Calculated properties

formula; symmetry; case; theory; result
SrMnRhAs2; F222; -; SevenNet-0 (machine-learned potential); bulk modulus 51 GPa
Ni4Cu3; R3; on the lattice of Pt4Cu3; r²SCAN; magnetic moment 0.4 μ_B/atom
famatinite Cu3SbS4; I-42m; -; GGA-PBEsol; density of states N(E) averaged over approximately EF ± 0.2 eV 0.268 states/eV per atom
magnesium iridium gallium germanide (Mg3IrGa3Ge2); P-62m; -; r²SCAN; volume 18 Å³ per atom
Cr-Ru compound Cr4Ru; I4/m; +2% biaxial strain in the (001) plane; HSE06; calculated electronic band gap 0.0 eV
yttrium rhodium phosphide (YRh3P); I4mm; -; PET-OMAD-S (machine-learned potential); formation energy from the elements -0.9 eV atom⁻¹
B11 TiAu; -; -; HISS; calculated electronic band gap 0.0 eV
MgZn2S3; P3m1; -; GGA-PBEsol; bulk modulus 70 GPa